YAu6Ga2 in C2/m was studied in r²SCAN, where its reflectance at 450 nm equals 61 %, its reflectance at 550 nm equals 66 %, its reflectance at 633 nm equals 69 % and its reflectance at 650 nm equals 69 %. Sr2ScAg3Sb4 in P-4m2 was studied in r²SCAN+rVV10, where its reflectance at 450 nm equals 43 %, its reflectance at 550 nm equals 38 %, its reflectance at 633 nm equals 35 % and its reflectance at 650 nm equals 34 %. Within r²SCAN+rVV10, Cs3Ag2PbBr9 in P-3m1 is found to have a reflectance at 450 nm of 5 %, a reflectance at 550 nm of 7 %, a reflectance at 633 nm of 5 % and a reflectance at 650 nm of 5 %. In2As in P-3m1 was studied in r²SCAN+rVV10, where its reflectance at 450 nm equals 70 %, its reflectance at 550 nm equals 64 %, its reflectance at 633 nm equals 64 % and its reflectance at 650 nm equals 65 %. La8Ga2Ge in C2/m was studied in r²SCAN, where its reflectance at 450 nm equals 62 %, its reflectance at 550 nm equals 63 %, its reflectance at 633 nm equals 63 % and its reflectance at 650 nm equals 63 %. La2Zn5Ge3 in Ibam was studied in r²SCAN, where its reflectance at 450 nm equals 56 %, its reflectance at 550 nm equals 55 %, its reflectance at 633 nm equals 57 % and its reflectance at 650 nm equals 57 %. Cu2Al in Cmcm was studied in r²SCAN, where its reflectance at 450 nm equals 50 %, its reflectance at 550 nm equals 44 %, its reflectance at 633 nm equals 67 % and its reflectance at 650 nm equals 70 %. VRuIr in Cmcm was studied in r²SCAN, where its reflectance at 450 nm equals 66 %, its reflectance at 550 nm equals 64 %, its reflectance at 633 nm equals 62 % and its reflectance at 650 nm equals 62 %. Within r²SCAN, Cu4AuGe in Imma is found to have a reflectance at 450 nm of 57 %, a reflectance at 550 nm of 63 %, a reflectance at 633 nm of 71 % and a reflectance at 650 nm of 72 %. Ca4CuIn3 in P4/mmm was studied in r²SCAN, where its reflectance at 450 nm equals 52 %, its reflectance at 550 nm equals 54 %, its reflectance at 633 nm equals 65 % and its reflectance at 650 nm equals 66 %. Within r²SCAN+rVV10, CoAuTe4 in C2/m is found to have a reflectance at 450 nm of 57 %, a reflectance at 550 nm of 63 %, a reflectance at 633 nm of 65 % and a reflectance at 650 nm of 65 %. Pd4AgAu3 in P2/m was studied in r²SCAN, where its reflectance at 450 nm equals 55 %, its reflectance at 550 nm equals 61 %, its reflectance at 633 nm equals 64 % and its reflectance at 650 nm equals 64 %. Pd3PtSe8 in R-3m was studied in r²SCAN+rVV10, where its reflectance at 450 nm equals 51 %, its reflectance at 550 nm equals 53 %, its reflectance at 633 nm equals 50 % and its reflectance at 650 nm equals 50 %. Ru2MoSi in P4/mmm was studied in r²SCAN, where its reflectance at 450 nm equals 55 %, its reflectance at 550 nm equals 61 %, its reflectance at 633 nm equals 58 % and its reflectance at 650 nm equals 57 %. Na2HgPb in Cmcm was studied in r²SCAN, where its reflectance at 450 nm equals 59 %, its reflectance at 550 nm equals 62 %, its reflectance at 633 nm equals 65 % and its reflectance at 650 nm equals 64 %. Within r²SCAN, La2Cu5Al12 in R-3m is found to have a reflectance at 450 nm of 66 %, a reflectance at 550 nm of 69 %, a reflectance at 633 nm of 72 % and a reflectance at 650 nm of 72 %.